Simulation summary

At the r²SCAN level, Ca3PdCu (10-11) (R3) shows a surface energy of 0.66 J/m².